1. β-trisilicon tetranitride, hydrogen interstitial complexed with a substitutional boron impurity at the silicon site, charge -1, spin 1/2, about C1 symmetry, nucleus: B with 4 N at 1.60 to 1.62 Å, part of the defect, 2.94 Å from the atom with the most spin: r2SCAN on HSE06 geometries (remark: this charge is never the stable one) ¹¹B quadrupolar coupling constant C$_Q$ -0.30 MHz, Voronoi spin population of the atom 0.000 electrons
2. tetragonal (P42/nmc) Hf$_{0.5}$Zr$_{0.5}$O$_2$ co-doped with Gd on 6.25% and Ga on 6.25% of the cation sites, with compensating vacancies on 3.12% of the O sites, fully relaxed Hf$_{14}$Zr$_{14}$Gd$_2$Ga$_2$O$_{62}$ supercell, one special quasi-random structure: r2SCAN meta-GGA (remark: the same calculation in r2SCAN+rVV10 missed its lab check) relative energy (polar Pca2_1 phase = 0) -16.2 meV per formula unit
3. (111) surface of TiN with a full NH overlayer where the next nitrogen layer would lie, Ti atom (in Cl3Ti; bonded to 3 Cl, and to 3 N of the surface) of the adsorbed product of the step N-H* + TiCl4 → N-TiCl3* + HCl, adsorbate coverage of 1.08 per nm²: RPBE ΔSCF on r2SCAN+rVV10 geometries (remark: not checked against measurements; an idealized termination; the product may have lower forms; less sure for a transition metal in a compound) Ti 2p3/2 binding energy shift relative to Ti bonded to 4 Cl in gas-phase TiCl$_4$, with the work function of the adsorbate-free surface added -6.47 eV
4. Σ3 (111)[1-10] symmetric tilt grain boundary in CsCl-type RuAl: PBEsol + Landauer transport (remark: the same calculation in r2SCAN missed its lab check on pure metals' clean boundaries) AR 1.49 fΩ m², R̄ 67.4 %, G/A (Landauer) 0.4509 ×10¹⁵ S/m²
5. bare Rh(111), N atom (bonded to 2 C and Si, and to Rh of the surface; one of 2 alike) of intact adsorbed SiMe2(NMe2)2, coverage 1.01 per nm²: PBEsol ΔSCF on r2SCAN+rVV10 geometries (remark: its lab check passed, but had no case like this) N 1s core-level binding energy relative to E$_F$ (calibrated against one experimental peak) 399.69 eV
6. gas-phase dissociative electron attachment e⁻ + Si(allyl)F3 → Si(allyl)F2 + F⁻: r2SCAN-D4//ωB97X-D3(BJ) (remark: not checked against measurements) thermochemical threshold at 0 K 3.26 eV
7. non-crystalline In-Ga oxide of metal composition In:Ga = 1:2, O atom (bonded to 2 In and 1 Ga at 1.86 to 2.21 Å), quenched structure 2, no defects: r2SCAN with semicore states (remark: such values missed their lab check; a learned potential made the glass; the sign means little, as η is near 1) C_Q(¹⁷O) 5.94 MHz
8. c-elemental silicon, nitrogen interstitial complexed with a substitutional tin atom, charge 0, spin 1/2, about Cs symmetry, nucleus: Si with 4 Si at 2.33 to 2.36 Å, 3.75 Å from the atom with the most spin, mean of 2 alike: PBEsol on HSE06 geometries (remark: sensitive to the k-mesh; the isotropic part lacks core polarization) ²⁹Si isotropic hyperfine coupling constant -14.0 MHz, anisotropic ²⁹Si hyperfine constant b (A∥ = a + 2b) -2.64 MHz
9. gas-phase reaction NbF4(OMe) → NbF4 + OMe: a collision-limit estimate on CCSD(T)//PBE0-D3(BJ) (remark: not checked against measurements) log10(k∞,max/s⁻¹) at 200 °C -23.2, log10(k∞,max/s⁻¹) at 300 °C -15.8, log10(k∞,max/s⁻¹) at 400 °C -10.5
10. antimony–barium neutral-atom pair in isolation, lowest-energy state found, with respect to the isolated atoms: scalar-relativistic LDA (remark: not checked against measurements) interatomic potential at 1.4 Å 71.20 eV, interatomic potential at 1.5 Å 49.64 eV, interatomic potential at 1.6 Å 34.12 eV, interatomic potential at 1.8 Å 15.51 eV, interatomic potential at 2 Å 6.329 eV, interatomic potential at 2.2 Å 1.478 eV
11. p(2×2)-O/Ir(111) (0.25 ML, fcc hollow), F atom (in CF; bonded to C) of reacted CF2 (split into CF (on Ir and O) and F (on Ir)), adsorbate coverage of 0.98 per nm²: r2SCAN on r2SCAN+rVV10 geometries (remark: other products may be lower) ground-state q$_{Bader}$(F) -0.65 e, QTAIM charge of F in the presence of the core hole, including the hole's charge 0.03 e, ΔN$_{Bader}$ of the adsorbate (core-hole state minus ground state, overestimates charge transfer) 0.66
12. a-Si$_4$O$_5$N$_2$, reaction Si-O + NH3 → Si-NH2 + H-O of one molecule with one Si-O bond, saddle-point configuration for one bond chosen for a low-lying TS, originally 1.65 Å long, with target Si attached to 2 O and 2 N and departing O to 2 Si at 91° relative to the bond: r2SCAN+rVV10 (remark: a learned potential made the glass) imaginary normal-mode frequency with the remainder of the glass matrix immobilized 1013 cm^-1, separation between the Si under attack and the departing O 1.99 Å, Si···N separation of the attacked centre and the guest molecule's N 1.80 Å, N(molecule)–H(transferred) distance 1.27 Å, r(leaving O···transferred H) 1.22 Å
13. an O vacancy with added N near the interface of amorphous Al2O3 on amorphous InGaZnO4, 0.2 Å into the amorphous InGaZnO4 from interface 1: HSE06 hybrid DFT (remark: one site in one model) total spin magnetic moment (q = +2) 1 Bohr magnetons, distance from the N atom to its nearest bonded neighbor, O, in the +2 charge state 1.328 Å, intrinsic atomic orbital charge, N atom, q = +2 -0.44 e, max. Hirshfeld spin per atom (N, q = +2) 0.63 Bohr magnetons
14. zincblende GeSi, substitutional erbium impurity at the silicon site: DD-RSH-CAM (remark: not converged with the cell's size; a charge may not be stable; this method missed its lab check on levels) emission linewidth at 300 K for electron capture by the 0 charge state 0.30 eV
15. non-crystalline Ga-Zn oxide of metal composition Ga:Zn = 1:2, O atom (bonded to 1 Ga and 2 Zn; 3.24 Å from the defect) at interstitial H (charge -1; as H on metal; nearest metals Zn at 1.6 Å, Zn at 1.8 Å, Zn at 2.8 Å, Zn at 3.2 Å and Ga at 3.3 Å): HSE06 on r2SCAN geometries (remark: such values missed their lab check; a learned potential made the glass; usually not the lowest form at this charge; includes a lasting rearrangement of the glass) C_Q(¹⁷O) 4.47 MHz
16. the aqueous conversion of [Sn(C2O4)(H2O)2] (distorted seesaw, singlet, ligand bound by 2 carboxyl O) to [Sn(C2O4)(H2O)] (trigonal pyramidal, singlet, ligand bound by 2 carboxyl O), balanced by liquid water; ligand, in any protonation state: oxalate: ωB97M-V/SMD//B3LYP-D4 with no outer waters (remark: not checked against measurements) ΔG° at 25 °C 4.3 kJ mol⁻¹